Computed values

vdW-DF3-opt2 run on Cu2CdGeS3Te (Cm) (remark: doubtful: it includes the strain energy of another functional's geometry) finished: formation enthalpy = -0.37 eV/atom
r²SCAN run on HgPt3Al8 (Pm-3m) (remark: doubtful) finished: DOS near EF (about ±0.4 eV) = 0.386 states/eV per atom
r2SCAN+D3(BJ)-ATM run on Mg2Cd3S5 (Imm2), +2% biaxial strain in the (100) plane, other dimensions held finished: calculated smallest valence-to-conduction band gap at the same k-point = 2.076 eV
rVV10 run on SnPtS3Te (P3m1) finished: incompressibility = 37 GPa
PBEsol run on SrCu3Si2 (P6/mmm) finished: lowest optical phonon frequency at Γ (imaginary shown as negative) = 95.01 cm-1, e-ph resistivity at 300 K (I ∥ ab) = 19.96 μΩ-cm, ρph(300 K) along c = 12.12 μΩ-cm, λe-ph = 0.473, electron MFP at 300 K = 7.378 nm
HSE06 run on SrSc2O4 (Pnma) finished: density = 4.613 g/cm3, nearest-neighbor distance averaged over all atoms = 2.160 Å, unit-cell edge length a = 9.690 Å, lattice parameter b = 3.181 Å, length of lattice vector c = 11.28 Å, Sc-site bond length averaged over the 6 nearest neighbours = 2.136 Å [experiment: density 4.59 g/cm³]
r²SCAN run on SrCaO2 (R-3m), -1.5% biaxial strain in the (11-20) plane (remark: without LO-TO splitting) finished: highest phonon wavenumber at q = 0 (without LO–TO splitting) = 467 cm-1
r²SCAN run on CsRbK2I4 (P2/m) finished: I-site bond length averaged over the 6 nearest neighbours = 3.676 Å
evGW0@r2SCAN run on Pb5S2Se3 (I4/mmm), +1.5% biaxial strain in the (001) plane finished: calculated band-gap energy = 0.76 eV
HSE06 run on Mg2SiTe3Se (Cm) finished: calculated band-gap energy = 2.56 eV
PET-OMAD-S+D3(BJ) (machine-learned potential) run on In3AlAsSb3 (Cm) finished: incompressibility = 51 GPa
PBEsol run on Rb2In2SiGe3O12 (P1) finished: incompressibility = 96 GPa
r²SCAN run on Ga4Al3N7 (R3m), on the lattice of Sc4Al3N7 finished: lowest optical phonon frequency at Γ (imaginary shown as negative) = 56.03 cm-1
r²SCAN run on CuPdAu7 (P312) finished: cell volume per atom = 16.6 Å^3/atom
r²SCAN run on titanium diselenide (Pbcn), -1.6% biaxial strain in the (001) plane (remark: without LO-TO splitting) finished: highest phonon wavenumber at q = 0 (without LO–TO splitting) = 322 cm-1
PET-OMAD-S (machine-learned potential) run on Be3HgTe4 (P-43m), +1.5% biaxial strain in the (110) plane finished: cell volume per atom = 25.5 Å^3/atom
LDA+U+SOC run on BaAg4Sb2 (R-3m) finished: DOS near EF (about ±0.2 eV) = 0.190 states/eV per atom
LDA run on BeZnSnSiAs4 (I-4) finished: directionally averaged hole effective mass (harmonic mean) = 0.141 m_e, energy of mixing ΔE_mix (reference states: Be2SnSiAs4 and Zn2SnSiAs4, both in space group I-4) = 17.26 meV per atom
BEEF-vdW run on La2TaNb3Ru6 (I4mm) finished: DOS near EF (about ±0.4 eV) = 0.719 states/eV per atom
r²SCAN run on ScBiO3 (R-3) finished: lowest optical phonon frequency at Γ (imaginary shown as negative) = 98.58 cm-1, average lattice thermal conductivity at 300 K = 2.472 W m-1 K-1, 300 K lattice thermal conductivity (LTC) transverse to the c axis = 2.599 W m-1 K-1, κL,c(300 K) = 2.220 W m-1 K-1, Tr(κL)/3 at 300 K with zero isotopic mass variance = 2.473 W m-1 K-1
PBEsol run on In4NP2As (R3m), at 4 GPa (remark: without LO-TO splitting) finished: highest phonon wavenumber at q = 0 (without LO–TO splitting) = 510 cm-1
MACE-MPA-0 (machine-learned potential) run on Ni2AlSi2 (P-3m1) finished: incompressibility = 151 GPa
PBEsol run on WAgPtNi (I-4m2) finished: DOS near EF (about ±0.2 eV) = 0.810 states/eV per atom, mean Fermi velocity ⟨vF⟩ = 2.710 10⁵ m/s, polycrystalline shear modulus in the Voigt-Reuss-Hill approximation = 76.10 GPa, modulus of elasticity (Hill average) = 207.4 GPa, elastic stiffness constant C11 = 298.6 GPa, elastic stiffness constant C12 = 226.9 GPa
Stillinger-Weber (force field) run on Cd3HgS2Se2 (R3m), +2.25% shear strain between [0001] and [11-20] finished: lowest optical phonon frequency at Γ (imaginary shown as negative) = 43.84 cm-1